{"compound": "Cs2KFeF6(1 1 1)", "space_group": "Fm-3m", "system": "terminated by a half layer of K, with Cs beneath", "method": "r²SCAN+U", "occupied surface-state energy relative to the VBM [eV]": 0.19, "directionally averaged tensile surface stress [N/m]": 0.3}
{"compound": "K3NS2O6·H2O", "space_group": "P-1", "system": "(01-1) surface, ending in O over 2 O", "method": "r2SCAN", "surface relaxation Δz of the outer O atoms (relative to the slab center, outward positive) [Å]": -0.04}
{"compound": "La2CoFeO6", "space_group": "R-3", "system": "(11-20) surface, ending in 2 O over O, from the bulk band edges", "method": "r²SCAN+U", "electron affinity χ [eV]": 3.98}
{"compound": "cristobalite-type BPO4", "system": "silicon incorporated on the boron sublattice (Si_{B})", "method": "r²SCAN with HSE06 band edges", "zero-phonon transition energy for hole capture by the q = -2 defect [eV]": 8.32, "lattice reorganization energy λ (h⁺ capture, initial q = -2) [eV]": 1.48, "mean phonon energy ħω for hole capture at q = -2 [meV]": 87, "classical activation energy for non-radiative capture of a hole by the defect with charge -2 [eV]": 7.95, "luminescence band maximum for radiative capture of a hole by the defect with charge -2 [eV]": 6.85, "free-to-bound emission linewidth at 300 K (hole capture in charge state -2) [eV]": 0.87}
{"compound": "zincblende InP", "system": "Si_{i} diffusion, q=+2", "method": "RPA+ on HSE06's orbitals", "energy barrier for migration in three dimensions [eV]": 1.15}
{"compound": "SrAl4O7", "space_group": "C2/c", "system": "interstitial hydrogen atom (H_{i}), in the growth that favours it most", "method": "r²SCAN with HSE06 band edges", "formation energy at the VBM for charge state +1 [eV]": -1.66, "formation energy at the VBM for charge state 0 [eV]": 3.02, "formation energy at the VBM for charge state -1 [eV]": 6.05}
{"compound": "CoGa2Al", "space_group": "Cmcm", "system": "(110) surface, ending in Al over Co", "method": "r2SCAN", "workfunction [eV]": 4.36}
{"compound": "Si-I", "system": "substitutional germanium atom adjacent to an interstitial carbon atom (Ge_{Si}–C_{i})", "method": "HSE06", "binding energy (positive if bound) for (Ge_{Si}-C_{i})• from Ge_{Si}× + C_{i}• [eV]": 0.08, "binding energy (positive if bound) for (Ge_{Si}-C_{i})× from Ge_{Si}× + C_{i}× [eV]": 0.08, "binding energy (positive if bound) for (Ge_{Si}-C_{i})′ from Ge_{Si}× + C_{i}′ [eV]": 0.08}